Simulation summary

At the PET-OMat-S (machine-learned potential) level, SrMg4Sc (F-43m, No. 216) shows a shear modulus (Hill average) of 14.16 GPa, a Young's modulus (Hill average) of 37.15 GPa, an elastic constant C11 of 47.62 GPa, an elastic constant C12 of 25.50 GPa, an elastic constant C44 of 16.71 GPa and a Poisson's ratio (Hill average) of 0.312.
According to r2SCAN meta-GGA, BaSr3Te4 (P4/mmm) has a formation energy of -2.05 eV/atom.
At the HSE06 hybrid DFT level, Ru2Si (Fm-3m, No. 225) shows a density of states within about 0.2 eV of the Fermi level of 0.817 states/eV per atom and a mean Fermi velocity of 6.104 10⁵ m/s.
According to MACE-MPA-0 (machine-learned potential), In3Al3Sb2As4 (P3m1, No. 156) (-3% equibiaxial strain in (11-20)) (remark: without LO-TO splitting) has a highest zone-center phonon frequency of 358 cm-1.
According to DFT-LDA, Ga4N3P (Cm, No. 8) has a formation energy of -0.42 eV/atom.
According to DFT (PBEsol), Be4IrAl (F-43m) has a bulk modulus of 190 GPa.
At the TM level, ZrMo3CN3 (Amm2, No. 38) shows a volume of 10.6 Å³/atom.
According to DFT (PBEsol), TiMoGeSi3 (C2) has a phonon-limited resistivity at 300 K of 29.9 μΩ cm.
According to HSE06 hybrid DFT, Mg5S3Te2 (Imm2, No. 44) has a computed band gap of 2.58 eV.
According to HSE06 hybrid DFT, BiNbO4 (P2/c, No. 13) has a density of 7.699 g/cm³, a mean distance to the nearest neighbour of 1.987 Å, a lattice constant a of 5.243 Å, a lattice constant b of 5.644 Å, a lattice constant c of 5.365 Å and a β of the conventional cell of 96.16 °. In experiments on BiNbO4 (phase not stated), the density is 7.297 g/cm³ (from XRD lattice parameters).
At the HSE06 hybrid DFT level, W2NbIr (P42/mmc) shows a computed band gap of 0.00 eV.
At the DFT (PBEsol) level, CsAg2Cl3 (Immm) shows a transverse speed of sound in a polycrystal of 1.317 km/s and an elastic Debye temperature of 147.3 K.
According to MS1, In3GaNAs3 (R3m) has a volume of 24.4 Å³/atom.
At the HSE06 hybrid DFT level, TaAg2 (Cmcm, No. 63) shows a density of states within about 0.4 eV of the Fermi level of 0.428 states/eV per atom, a shear modulus (Hill average) of 43.48 GPa, a Young's modulus (Hill average) of 118.3 GPa, a highest zone-centre vibration of the computed cell of 178.3 cm⁻¹, a Poisson's ratio (Hill average) of 0.361 and a longitudinal speed of sound in a polycrystal of 3.974 km/s.
At the PET-OMAD-S (machine-learned potential) level, PdAu3Zn4 (P4/mmm, No. 123) (remark: without LO-TO splitting) shows a highest zone-center phonon frequency of 179 cm-1.
According to HSE06 hybrid DFT, Rh4Pt (I4/m, No. 87) has a density of states within about 0.2 eV of the Fermi level of 0.954 states/eV per atom.
At the HSE06 hybrid DFT level, NbSi (P2_13, No. 198) shows a density of states within about 0.2 eV of the Fermi level of 0.278 states/eV per atom.
At the SevenNet-l3i5 (machine-learned potential) level, CaSnO2S (P4mm) shows a lowest optical phonon at the zone centre (negative if imaginary) of 111.0 cm⁻¹.
According to PET-OMat-S (machine-learned potential), Nb4Rh4Sn3Sb (P-43m) (+0.5% biaxial strain in the (111) plane) (remark: without LO-TO splitting) has a highest zone-center phonon frequency of 223 cm-1.
At the DFT (PBEsol) level, Rb2In2PbSn (P4mm) (remark: doubtful) shows a density of states within about 0.4 eV of the Fermi level of 0.273 states/eV per atom.
At the MACE-MPA-0 (machine-learned potential) level, Ir3PtRh4 (R-3m, No. 166) shows a volume of 14.4 Å³/atom.
According to HSE06 hybrid DFT, RbNa2AgO2 (Pnnm, No. 58) has a formation energy of -0.96 eV/atom.
At the r2SCAN meta-GGA level, In4AlSb5 (R3m, No. 160) shows a mean electron effective mass of 0.02 m_e.
According to r2SCAN meta-GGA, Y3Sc2AlN6 (P3m1, No. 156) has a formation energy of -1.82 eV/atom.